Crystal  Symmetry  Theory  α²F-weighted log-average phonon energy from r2SCAN [meV]  Clean-limit London penetration depth (r2SCAN) [nm]  Clean-limit coherence length (r2SCAN) [nm]  Relative width of the superconducting gap distribution on the Fermi surface (r2SCAN functional) [%]  r2SCAN product λ⟨ω²⟩ of EPC constant and mean square phonon frequency [meV²]
NbO  Pm-3m  r²SCAN  24.8  45  242  103  476
NdNiSn  Pnma  r²SCAN  11.2  86  226  29  91